DFT results

Compound; Method; Remark; Result
Fm-3m NiSi2(110) on R-3m Ba2NF(10-14); r2SCAN+rVV10 with HSE06 band edges; this method failed a lab check: a barrier's change between two metals on one substrate; "n-type barrier height 0.54 eV; p-type barrier height 1.30 eV"
PrMg2(100)/GaTe(20-1); r2SCAN+rVV10 with HSE06 band edges; "this method failed a lab check: a barrier's change between two metals on one substrate; 4f levels left out"; "n-type barrier height 1.09 eV; p-type barrier height 0.56 eV"
RhIn on top of ZnO(000-1); r2SCAN with HSE06 band edges; this method failed its lab check; "n-type barrier height 0.58 eV; p-type barrier height 1.92 eV"
Sb(0001)/TeO2(101); r2SCAN+rVV10 with HSE06 band edges; this method failed a lab check: a barrier's change between two metals on one substrate; "n-type barrier height 1.48 eV; p-type barrier height 2.65 eV"
amorphous Ga0.8Nb0.2O1.7 on 4H-SiC; r2SCAN with hybrid band edges; "a learned potential made the glass; this method failed a lab check: barrier for electrons"; barrier height for electrons going from 4H-SiC to Ga0.8Nb0.2O1.7 -0.363 eV
Ir(001) on Li2SiO3(100) (lithium metasilicate structure); r2SCAN+rVV10 with HSE06 band edges; -; n-type barrier height 3.41 eV
CaAg(001)/hexagonal CdSe(10-10); r2SCAN+rVV10 with HSE06 band edges; this method failed a lab check: a barrier's change between two metals on one substrate; "n-type barrier height -0.27 eV; p-type barrier height 1.73 eV"
C49-TiSi2 on InAs(001); r2SCAN with HSE06 band edges; "this method failed a lab check: a barrier's change between two contacts on one III–V crystal; this method failed a lab check: a barrier's change between two nitrides or other such compounds on Si or Ge"; "n-type barrier height -0.33 eV; p-type barrier height 0.58 eV"
NiGe on top of CdS(0001); r2SCAN with HSE06 band edges; "this method failed a lab check: a barrier's change between two contacts on one III–V crystal; this method failed a lab check: a barrier's change between two nitrides or other such compounds on Si or Ge"; "n-type barrier height 0.28 eV; p-type barrier height 1.89 eV"
Ni2Si on top of Si(110), with interfacial Ca; r2SCAN with HSE06 band edges; this method failed its lab check; "n-type barrier height 0.36 eV; p-type barrier height 0.76 eV"
Pt2Si on top of Si(001), with interfacial Sb; r2SCAN with HSE06 band edges; this method failed its lab check; "n-type barrier height 0.41 eV; p-type barrier height 0.71 eV"
a-Si0.9Lu0.1O1.95 on top of GaN; r2SCAN with hybrid band edges; "a learned potential made the glass; this method failed a lab check: barrier for electrons"; barrier height for electrons going from GaN to Si0.9Lu0.1O1.95 3.811 eV
Ru(0001)/HfSiO4(101) (zircon structure); r2SCAN+rVV10 with HSE06 band edges; -; n-type barrier height 3.68 eV
Co(0001)/BP(110) (zinc blende structure); r2SCAN+rVV10 with HSE06 band edges; -; n-type barrier height 1.24 eV
TiCu on top of GaAs(001); r2SCAN with HSE06 band edges; this method failed its lab check; "n-type barrier height 0.54 eV; p-type barrier height 0.69 eV"
Pd2Si on top of AlGaSb2(001); r2SCAN with HSE06 band edges; "this method failed a lab check: a barrier's change between two contacts on one III–V crystal; this method failed a lab check: a barrier's change between two nitrides or other such compounds on Si or Ge"; "n-type barrier height 0.41 eV; p-type barrier height 0.44 eV"